Calculated properties

According to PBEsol, a C1 N1 Ta1 W1(11-20) slab in P-6m2, No. 187 (5.8 Å film) has an average DOS within approximately ±0.2 eV of the Fermi level of 0.604 states/eV per atom.
According to PBEsol, an Al1 Ir2 Sr1 Ta1(100) slab in I-4m2, No. 119 (4.2 Å film) has an average DOS within approximately ±0.2 eV of the Fermi level of 0.790 states/eV per atom.